InRu₂Sb₅ (P4/mmm); r2SCAN+rVV10 (remark: the magnetic order is undecided); largest atom-resolved magnetic moment 0.72 Bohr magnetons; volume magnetization μ0M 0.00 T; magnitude of the spin polarization at the Fermi level 0.00 %; E(lowest non-FM order) − E(FM) -3 meV per magnetic atom
FeMn₂V₃ (Pm); r²SCAN (remark: the magnetic order is undecided); largest atom-resolved magnetic moment 3.03 Bohr magnetons; volume magnetization μ0M 0.35 T; magnitude of the spin polarization at the Fermi level 2 %
V₃CrAg₂S₈ (R3m); r2SCAN+rVV10; largest atom-resolved magnetic moment 2.78 Bohr magnetons; volume magnetization μ0M 0.32 T; magnitude of the spin polarization at the Fermi level 91 %; E(lowest non-FM order) − E(FM) 29.2 meV per magnetic atom
BaAlO₄ (P3̄m1); r²SCAN (remark: the magnetic order is undecided); largest atom-resolved magnetic moment 0.24 Bohr magnetons; volume magnetization μ0M 0.16 T; magnitude of the spin polarization at the Fermi level 100 %; E(lowest non-FM order) − E(FM) 4 meV per magnetic atom
VSn₃O₅ (P2₁/c); r²SCAN; largest atom-resolved magnetic moment 1.45 Bohr magnetons; volume magnetization μ0M 0.00 T; E(lowest non-FM order) − E(FM) -22 meV per magnetic atom
Fe4Al4Si (P4/m); r²SCAN; largest atom-resolved magnetic moment 1.92 Bohr magnetons; volume magnetization μ0M 0.00 T; magnitude of the spin polarization at the Fermi level 0.00 %; E(lowest non-FM order) − E(FM) -68.9 meV per magnetic atom
VO2 (Pca21); HSE06; largest atom-resolved magnetic moment 0.79 Bohr magnetons; volume magnetization μ0M 0.40 T; E(lowest non-FM order) − E(FM) 10 meV per magnetic atom
CoAlB (I4/mmm); r²SCAN (remark: the magnetic order is undecided); largest atom-resolved magnetic moment 0.49 Bohr magnetons; volume magnetization μ0M 0.00 T; magnitude of the spin polarization at the Fermi level 0.00 %; E(lowest non-FM order) − E(FM) -1 meV per magnetic atom